DFT results

formula & functional & shortest interfacial Hf–Si bond, adsorbate Hf to surface Si [Å] & shortest adsorbate-surface Hf-Hf bond length [Å] & shortest interfacial I–Hf bond, adsorbate I to surface Hf [Å] & longest Hf-I bond length in the adsorbate [Å] \\
\hline
HfI4 bound to the Si-terminated (210) face of HfSi (unit cell with b < c < a) & rev-vdW-DF2 & 2.57 & 3.15 & 2.97 & 3.04 \\